DFT results

AgZn₃GaS₅ (silver zinc gallium sulfide) (P1, no. 1), Tl_Zn center (site 4 of 6), 1 in 12 by DFT-PBEsol (remark: doubtful: the moment doesn't fit the electron count, so bands are partly filled on this k-mesh) → total magnetic moment per cell 0.889 Bohr magnetons, maximum site-projected spin moment 0.172 Bohr magnetons
NaNiSO₄F (C2/c, no. 15), V_F⁰ center, 32-atom cell by DFT-r2SCAN (remark: not the ground state) → mean outward relaxation of the nearest neighbours around the defect -0.113 angstrom, largest displacement magnitude among host-lattice atoms 0.140 angstrom
LiBaGaP₂ (lithium barium gallium phosphide) (C2/m, no. 12) by r2SCAN+D3(BJ) → orientationally averaged effective hole mass (harmonic average) 0.357 m0
Ba₂WInO₆ (barium tungsten indium oxide) (Fm3̄m, no. 225), Ca_Ba center, 1 in 8 by DFT-HSE06 (remark: doubtful: the cells may be in different spin or electronic states, so their differences needn't come from the stated change) → N(E) within ~0.4 eV of EF 0.495 states/eV per atom